Computed values

Compound & Space group & Theory & Result \\
\hline
orthorhombic ScB2C2 & Pbam & r2SCAN & single-crystal elastic constant C44 94.7 GPa; single-crystal elastic constant C55 85.3 GPa; single-crystal elastic constant C66 271 GPa \\
monoclinic IrPtBi6 & C2/m & r2SCAN+rVV10 & formation energy per atom -0.09 eV atom⁻¹ \\
tetragonal TiZnAl2 & P4/mmm & r2SCAN & shear modulus G 89.8 GPa; Young's modulus 214 GPa; ν 0.19; crystallographic density Dx 4.62 g/cc; hydrostatic bulk modulus 117 GPa; AU 0.03 \\
Mg8Pt2In & C2/m & r2SCAN & Vzz at the In nucleus 3.66 ×10²¹ V/m²; In-site field-gradient asymmetry parameter 0.46; modulus of the indium nuclear quadrupole coupling e²Qq/h 68.2 MHz; highest nuclear quadrupole resonance frequency of indium 11.2 MHz \\
orthorhombic BaAu10In2 & Fmmm & r2SCAN & modulus of the indium nuclear quadrupole coupling e²Qq/h 19.1 MHz; highest nuclear quadrupole resonance frequency of indium 3.13 MHz \\
La2Au7Al3 & P2/m & r2SCAN & unscreened plasma frequency 4.63 eV; square root of the mean-square Fermi velocity 6.20 ×10⁵ m/s; λ × ρ0 15.1 ×10⁻¹⁶ Ω m²; ħω_p,min 4.23 eV; max. plasma freq. 5.09 eV; ρ0λ along the best axis 13.4 ×10⁻¹⁶ Ω m² \\
K4TlCl5 & Immm & r2SCAN+rVV10 & occupied Cl 3p band center relative to the valence band maximum -1.75 eV \\
monoclinic RbKAs2O6 & C2/c & r2SCAN & dNN(As–O) 1.63 Å; dNN(K–O) 2.79 Å; dNN(Rb–O) 2.89 Å \\
SrPdZn2Ge & Imm2 & r2SCAN & unscreened plasma frequency 4.83 eV; square root of the mean-square Fermi velocity 6.69 ×10⁵ m/s; λ × ρ0 15.7 ×10⁻¹⁶ Ω m²; ħω_p,min 4.36 eV; max. plasma freq. 5.18 eV; ρ0λ along the best axis 14.1 ×10⁻¹⁶ Ω m² \\
cubic Fr2NaCmCl6 & Fm-3m & r2SCAN+rVV10 shifted to the HSE06 gap & direct-transition absorption onset at α = 10 × 10⁴ cm⁻¹ 6.54 eV; linear absorption coefficient (direct transitions, 589 nm) 0.00 per μm; ideal solar cell efficiency η (thickness L = 0.5 μm, direct absorption) 0.0 % \\
Na3Tl(NO3)4 & R32 & r2SCAN & r2SCAN band gap without spin-orbit coupling 3.56 eV \\
tetragonal Sn4SbSe3 & I4/mmm & r2SCAN+rVV10 & tin 5s occupation number per atom 1.8; barycentre of the filled part of the Sn 5s band referenced to the Fermi energy -6.42 eV; tin 5p occupation number per atom 1.9; antimony 5s occupation number per atom 1.6; barycentre of the filled part of the Sb 5s band referenced to the Fermi energy -9.54 eV; antimony 5p occupation number per atom 3.4 \\